DFT results

r2SCAN+rVV10 gives trigonal PaS₆SrU (P3̄1c, No. 163) a S 3p orbital occupancy per atom of 4.5 and an occupied S 3p band center relative to the valence band maximum of -1.96 eV.